Computed values

The reaction Nb-O + CH3OH → Nb-OCH3 + H-O of one molecule with one Nb-O bond in Nb$_{2}$O$_{5}$ in the amorphous state (one site chosen for a low-lying TS, d(Nb–O) = 2.05 Å, ∠Nb–O–Nb = 135°, 6 O on the attacked Nb, 2 Nb on the leaving O) was studied in PBE0-D3(BJ) on r²SCAN+rVV10 geometries (remark: a learned potential made the glass; the attacked bond doesn't fully break), where its calculated zone-center band gap of the transition-state supercell equals 4.82 eV and its calculated supercell band gap at Γ in the product state equals 4.58 eV.